Calculated properties

(101)-oriented TaIr surface (I41/amd), 10.6 Å thick film | DFT-r2SCAN | surface energy 3.2 J/m²
ZrSbSe (C2/m), Ge substituting for Sb, 1 in 10 | DFT-PBEsol | substitution energy 0.1 eV
(110)-oriented Heusler Ni2MnSn surface (Fm-3m), 4.2 Å thick film | DFT-PBEsol | mean distance to the nearest neighbour 2.474 Å | distance between the film's outermost nuclei 2.614 Å | shortest distance between two atoms 2.431 Å
(100)-oriented ScFeCo2Sb2 surface (Pmn21), 8.3 Å thick film | BEEF-vdW | calculated band gap 0.0 eV